Simulation summary

rhombohedral In<sub>2</sub>Al<sub>5</sub>As<sub>4</sub>P<sub>3</sub> (#160), ε<sub>biax</sub> = +1% in the (0001) plane by r2SCAN → volume 23.7 Å³/atom
rhombohedral TiNBr (#166), at the lattice parameters of ZrNBr by PBEsol+DMFT → calculated band gap 1.53 eV
orthorhombic Al<sub>2</sub>BP<sub>3</sub> (#44), ε<sub>biax</sub> = +2.25% in the (001) plane by SOGGA11 → calculated band gap 0.38 eV
monoclinic PdGeS<sub>4</sub> (#10), P = 8 GPa by LDA (remark: without LO-TO splitting) → top optical phonon 367 cm-1
Au2Sc2SeS3 (Cm) by WC → hole mass (harmonic mean over directions) 0.792 m_e
tetragonal Ti<sub>3</sub>BC<sub>3</sub> (#123) by PBEsol → density 4.657 g/cm³, mean distance to the nearest neighbour 1.829 Å, lattice constant a 3.049 Å, lattice constant c 7.302 Å, mean distance from the Ti site to its first shell of neighbours 2.145 Å
tetragonal MgFeGa (#107) by SevenNet-0 (machine-learned potential) (remark: not the ground state) → bulk modulus 74 GPa
tetragonal GaAl<sub>2</sub>N<sub>3</sub> (#119), ε<sub>biax</sub> = -3% in the (001) plane by MS2 → mean electron mass 0.38 m_e
cubic CoNi<sub>3</sub>Mn<sub>4</sub> (#229) by mBEEF → density of states within about 0.4 eV of the Fermi level 0.251 states/eV per atom, spin polarisation near the Fermi level 33.77 %, largest spin moment on one atom 3.705 μB
rhombohedral Sc<sub>2</sub>In<sub>2</sub>YN<sub>5</sub> (#160) by PBEsol → lowest optical phonon at the zone centre (negative if imaginary) 78.82 cm⁻¹, mean electronic relative permittivity 9.342, long-wavelength refractive index (mean over directions) 3.056
tetragonal MgAg<sub>2</sub>SiS<sub>4</sub> (#121), P = 1 GPa by r2SCAN+D3(BJ) (remark: without LO-TO splitting) → top optical phonon 520 cm-1
LaBN2 (R-3m), -2.25% biaxial strain in the (10-10) plane by PBEsol → calculated smallest direct gap 3.178 eV